DFT-r2SCAN predicts that lanthanum incorporated on the indium sublattice (La_{In}) in cubic InAl3P4 (#215) (ordered alloy) has a Bader charge of the La atom (defect charge 0) of 1.70 e.
DFT-HSE06 predicts that a lanthanum–fluorine defect pair (La_{Zr}–F_{O}) in zircon-type ZrSiO4 (charge +1, spin 1/2, about C1 symmetry, nucleus: Si with 4 O at 1.61 to 1.66 Å, 2.87 Å from the atom with the most spin) (remark: the defect's images may have set the spin's place; the isotropic part lacks core polarization) has a principal ²⁹Si hyperfine value (smallest in size) of 12.0 MHz, a principal ²⁹Si hyperfine value (middle in size) of 13.5 MHz and a principal ²⁹Si hyperfine value (largest in size) of 13.9 MHz.